DFT results

With DFT (r2SCAN), we obtain for monoclinic ordered Hf0.5Zr0.5N (C2, #5) a mean distance from the Zr site to its 6 nearest neighbours of 2.299 Å.

Calculations on monoclinic ZrPtS2Se2 (Pm, #6) with PBE+D3(BJ) yield a mean distance from the Zr site to its 6 nearest neighbours of 2.616 Å.